Simulation summary

## CdBr2, Ga substituting for Cd in a sheet, 1 in 12
HSE06 hybrid DFT results
ionization energy: 5.89 eV

## Cd2SeTe(11-20) surface (space group R3m), 4.5 Å slab
optB88-vdW results
ionization energy: 5.66 eV

## Al2As5BIn2(010) surface (space group Cm), 4.0 Å slab
DFT-LDA results
ionization energy: 5.51 eV

## Mg3P2(10-11) surface (space group P-3m1), 12.5 Å slab
LAK results
ionization energy: 5.89 eV

## wurtzite AsGa(11-20) surface (space group P6_3mc), 8.0 Å slab
DFT (PBEsol) results
ionization energy: 5.22 eV
lab value: AsGa (F-43m): ionisation energy = 5.5 eV (photoemission threshold)

## Cd3S2Se(11-20) surface (space group P3m1), 6.4 Å slab
DFT (PBE) results
ionization energy: 5.82 eV

## delta-CdI2O6, isolated sheet, 2L
PBE+D3(BJ) results
ionization energy: 6.25 eV

## AlInP2(11-20) surface (space group R3m), 9.9 Å slab
HSE06 hybrid DFT results
ionization energy: 5.86 eV

## brucite H2MgO2 (space group P-3m1), isolated sheet, 2L
r2SCAN+D4 results
ionization energy: 4.77 eV

## cinnabar-type HgSe (space group P3121), (10-10) surface, 9.8 Å film
DFT-LDA results
ionization energy: 5.83 eV
lab value: HgSe (F-43m): ionisation energy = 5.8 eV (photoelectric threshold)

## Ge3I8Sn (space group R-3m), isolated sheet, 2L
rVV10 results
ionization energy: 5.85 eV

## β-Ge3N4 (space group P63/m), (0001) surface, 7.8 Å film
DFT (PBEsol) results
ionization energy: 5.85 eV

## SnGeSi (space group Ima2), (100) surface, 4.1 Å film, hydrogen-capped
DFT (PBEsol) results
ionization energy: 4.90 eV

## O4SiSn(010) surface (space group Cmmm), 6.4 Å slab
DFT (PBE) results
ionization energy: 7.49 eV

## zinc-blende GaN (space group F-43m), (110) surface, 11.1 Å film
HSE06@PBE results
ionization energy: 6.64 eV
lab value: GaN (P63mc): ionisation energy = 7.5 eV (p-type; sum of electron affinity and band gap)

## Ga2SSe, neutral Se vacancy in a sheet, supercell size: 32 atoms
DFT (PBEsol) results
ionization energy: 5.65 eV